{"compound": "arsenic pentoxide", "space_group": "P2_12_12_1", "system": "holes", "method": "HSE06+SOC", "remark": "The holes are so heavy that they may hop rather than move in bands, which the calculation assumes", "Seebeck coefficient at 600 K (doping 1e+18 per cm³) [μV/K]": 802, "Seebeck coefficient at 600 K (doping 1e+19 per cm³) [μV/K]": 603, "Seebeck coefficient at 600 K (doping 1e+20 per cm³) [μV/K]": 404, "Seebeck coefficient at 600 K (doping 1e+21 per cm³) [μV/K]": 204}
{"compound": "Li4Pt3Si", "space_group": "R32", "method": "r²SCAN+SOC", "remark": "The undoped crystal's own electrons and holes change the coefficient by 10 μV/K or more up to 10²¹ per cm³ at 300 K, up to 10²¹ at 600 K and up to 10²¹ at 900 K, and the second set's often at heavier doping and lower temperature too. Those values hang on the overlap, and on giving electrons and holes the same relaxation time. HSE06 gives these bands no gap", "undoped conductivity over relaxation time (300 K) [×10¹⁸ per Ω m s]": 170, "undoped conductivity over relaxation time (600 K) [×10¹⁸ per Ω m s]": 170, "undoped conductivity over relaxation time (900 K) [×10¹⁸ per Ω m s]": 170}
{"compound": "Ag3NSeO3", "space_group": "R3c", "method": "DFT (r2SCAN)", "remark": "signs depend on the cell's orientation", "ions' part of the Pockels coefficient (r33) [pm/V]": 3.91, "ions' part of the Pockels coefficient (r13) [pm/V]": -2.42, "ions' part of the Pockels coefficient (r22) [pm/V]": 0.95, "ions' part of the Pockels coefficient (r51) [pm/V]": -0.36}
{"compound": "Sm2Ta2O7Cl2", "space_group": "C2/m", "system": "at 600 K", "method": "DFT (r2SCAN)", "median free path (heat carriers) [nm]": 9.5, "median speed (heat carriers) [km/s]": 2.6, "median lifetime (heat carriers) [ps]": 3.8}